First-principles data

| crystal | symmetry | case | method | remark | result |
|---|---|---|---|---|---|
| N7 Ti4 Zr3 | R-3m | substitutional C impurity at the N site (site 4 of 4), 14.3% C | DFT-PBEsol | - | DOS within ~0.4 eV of EF 0.357 states/eV per atom |
| Au1 Co2 Cu2 Hf3 | Ama2 | - | DFT-r2SCAN | - | DOS within ~0.4 eV of EF 0.655 states/eV per atom; ΔH_mix relative to Hf3Co2Au3 (P-62m) and Hf3Co2Cu3 (P-62m) -12.51 meV atom⁻¹ |
| Ir1 Ni2 Sb6 | P-31m | substitutional Pt impurity at the Ni site, 1 in 6 | SCAN | - | DOS within ~0.4 eV of EF 0.328 states/eV per atom |
| Mo2 Ta5 W5 | C2/m | neutral vacant Ta site (next to 2 Mo, 6 Ta and 6 W), 36-atom cell | DFT-PBEsol | - | DOS within ~0.4 eV of EF 0.636 states/eV per atom |
| Au3 Ba1 Ga2 | P6/mmm | neutral Ga-on-Ba antisite defect, 36-atom cell | DFT-r2SCAN | - | DOS within ~0.4 eV of EF 0.383 states/eV per atom |
| Al1 Nb1 Ni1 Ru1 | I-4m2 | - | SOGGA11 | - | DOS within ~0.4 eV of EF 0.671 states/eV per atom |
| VNb2TaC4 | P4/mmm | - | r²SCAN+SOC | doubtful: the cells may differ in a second way, such as a distortion that only some of them made, so their differences needn't come from the stated change | DOS within ~0.4 eV of EF 0.450 states/eV per atom |
| Au3In4 | I-43d | Hg substituting for Au, 1 in 12 | DFT-HSE06 | - | DOS within ~0.4 eV of EF 0.278 states/eV per atom |
| C1 Cr2 Lu2 Si2 | Fmmm | - | DFT-PBEsol | - | DOS within ~0.4 eV of EF 0.772 states/eV per atom |
| Ag4 Al7 | P1 | substitutional Li impurity at the Ag site (site 2 of 4), 1 in 12 | DFT-r2SCAN | - | DOS within ~0.4 eV of EF 0.292 states/eV per atom |
| Ag (silver) | Fm-3m | substitutional Al, 1 in 27 | DFT-r2SCAN | doubtful | DOS within ~0.4 eV of EF 0.309 states/eV per atom |
| Co2 Rh1 | Fd-3m | substitutional Ir impurity at the Rh site, 1 in 8 | DFT-r2SCAN | - | DOS within ~0.4 eV of EF 0.780 states/eV per atom; spin polarization around the Fermi energy -69.45 %; cell spin magnetic moment 38.12 μ_B; maximum spin magnetic moment on a single atom 2.087 μ_B |
| Sn4Ge3Si3 | Cm | neutral Si vacancy (site 1 of 3), 30-atom cell | DFT-PBEsol | - | DOS within ~0.4 eV of EF 0.250 states/eV per atom |
| Hf3RhCo2 | P4/mmm | - | TM | - | DOS within ~0.4 eV of EF 0.675 states/eV per atom; spin polarization around the Fermi energy 34.36 %; maximum spin magnetic moment on a single atom 1.301 μ_B |
| YZrZn | Cmcm | Sc substituting for Zr, 1 in 12 | DFT-r2SCAN | - | DOS within ~0.4 eV of EF 0.807 states/eV per atom |
| Co1 In1 Rh1 Sc1 | F-43m | - | HSE12 | - | DOS within ~0.4 eV of EF 0.161 states/eV per atom |